Calculated properties

r2SCAN+rVV10 predicts that single Re atom on freestanding 1H-MoSe2 monolayer with two adjacent Se column vacancies (four Se atoms missing) (at the saddle point for penetration through the sheet) (remark: the saddle is unconfirmed) has a ΔE_def(sheet) of 2.22 eV. r2SCAN+rVV10 predicts that single Co atom on freestanding 1H-MoSe2 monolayer with two adjacent Se column vacancies (four Se atoms missing) (at the saddle point for penetration through the sheet) (remark: the path didn't fully converge) has a ΔE_def(sheet) of 0.82 eV. r2SCAN+rVV10 predicts that one Sn atom on free-standing monolayer 1H-MoTe2 with one Te vacancy in the upper face (at the transition state for passing through) has a ΔE_def(sheet) of 4.05 eV.